Computed values

When interstitial H atom at an edge-type threading dislocation (a-type) in gallium nitride (GaN) (P6₃mc, #186) (Burgers vector 1/3⟨11-20⟩, line along [0001], glide plane (1-100), core structure: 5/7 ring, one defect per 10.4 Å of line) is calculated with r2SCAN (remark: this method missed its lab check in Si), the defect–dislocation binding energy (>0 attractive), Fermi level 51% up the band gap, core charge 0, bulk charge +1 is 2.68 eV, the defect–dislocation binding energy for q = +1, positive for attraction is 2.45 eV and the defect–dislocation binding energy for q = -1, positive for attraction is 4.34 eV.

We ran PBEsol on interstitial boron atom at the 1/2⟨111⟩ edge dislocation in Mo (Im-3m, #229) (Burgers vector 1/2⟨111⟩, line along ⟨112⟩, glide plane (110), one defect per 7.7 Å of line) (remark: the same calculation in r2SCAN missed its lab check in other metals) and found that its defect–dislocation binding energy, positive for attraction is 2.37 eV.

We ran HSE06 on r²SCAN geometries on tungsten interstitial at the 30° Shockley partial in Si (Fd-3m, #227) (Burgers vector 1/6⟨112⟩, line along ⟨110⟩, glide plane (111), core structure: glide set, with its core atoms paired along the line, one defect per 15.4 Å of line) (remark: the same calculation in r2SCAN missed its lab check) and found that its binding energy to the dislocation (positive = attractive) at a Fermi level 0.16 eV above the VBM is 0.19 eV and its binding energy to the dislocation (positive = attractive) at a Fermi level 1.11 eV above the VBM is 0.15 eV.

We ran RPBE on PBEsol geometries on Re on Ir's site at the 1/2⟨110⟩ 60° dislocation in Ir (Fm-3m) (Burgers vector 1/2⟨110⟩, line along ⟨110⟩, glide plane (111), one defect per 8.1 Å of line) (remark: the same calculation in r2SCAN missed its lab check in other metals) and found that its defect–dislocation binding energy, positive for attraction is 0.14 eV.

When Mg on W's site at the 1/2⟨111⟩ screw dislocation in W (Im-3m) (Burgers vector 1/2⟨111⟩, line along ⟨111⟩, one defect per 8.2 Å of line) is calculated with r²SCAN on PBEsol geometries (remark: this method missed its lab check), the defect–dislocation binding energy, positive for attraction is 0.50 eV.

We ran r2SCAN on Si substituting for Ga at the As core of a 90° Shockley partial in gallium arsenide (GaAs) (F-43m, #216) (Burgers vector 1/6⟨112⟩, line along ⟨110⟩, glide plane (111), core structure: glide set, with the double-period reconstruction, one defect per 16.0 Å of line) (remark: this method missed its lab check in Si; includes the potential of a charged line, which depends on the cell) and found that its defect–dislocation binding energy for q = +1, positive for attraction is 0.04 eV.

We ran r2SCAN on Ti_Si at a 90° Si-core Shockley partial on the (0001) basal plane of CSi (P6₃mc, #186) (4H polytype, Burgers vector 1/3⟨1-100⟩, line along ⟨11-20⟩, glide plane (0001), core structure: glide set, with the single-period reconstruction, one defect per 12.3 Å of line) (remark: this method missed its lab check in Si) and found that its defect–dislocation binding energy for q = 0, positive for attraction is 0.72 eV.

We ran r²SCAN on PBEsol geometries on substitutional W on the Cu site at the 1/2⟨110⟩ edge dislocation in Cu (Fm-3m, #225) (Burgers vector 1/2⟨110⟩, line along ⟨112⟩, glide plane (111), one defect per 8.7 Å of line) (remark: this method missed its lab check) and found that its defect–dislocation binding energy, positive for attraction is 0.18 eV.